Simulation summary

formula	case	method	remark	quadrupole coupling C_Q of ¹¹⁵In [MHz]
a-InGaZnO4 (low density, 5.53 g/cc)	In atom (bonded to 5 O; to 4 O without the defect; 3.10 Å from the defect) at interstitial H (charge -1; as a hydroxyl; nearest metals Ga at 2.4 Å, In at 2.6 Å, In at 2.7 Å, Ga at 2.7 Å and Ga at 2.9 Å)	HSE06 on r2SCAN geometries	such values missed their lab check, which had only other elements; a learned potential made the glass; metals trap two of the electrons, and in HSE06 such forms are almost never as stable as charge +1	-372
amorphous 2:1:1 indium-gallium-zinc oxide	In atom (bonded to 5 O; 3.10 Å from the defect) at an O vacancy holding two H (charge 0; as two H on metals; the missing O was bonded to 3 In and 1 Zn; nearest metals In at 2.0 Å, In at 2.2 Å, In at 2.3 Å, Zn at 3.1 Å and Ga at 3.6 Å)	LAK on r2SCAN geometries	such values missed their lab check, which had only other elements; a learned potential made the glass; the sign means little, as η is near 1	-165